First-principles data

| Crystal | System | Theory | Remark | Energy relative to the same capacitor with a film that started polar [meV per formula unit] |
|---|---|---|---|---|
| shorted capacitor of tetragonal (P42/nmc) ZrO2 (100) between O-ended IrO2(100) electrodes | 8 cation planes thick, clamped to the polar phase's lattice, pseudocubic indices, fourfold axis in the plane along the polar phase's long axis, rutile IrO2 strained to fit the film, single domain | RPBE on r2SCAN+rVV10 geometries | not checked against measurements; an electrode reconstructed in the reference capacitor; an interface reacted in the reference capacitor; the film didn't stay polar in the reference capacitor | 2 |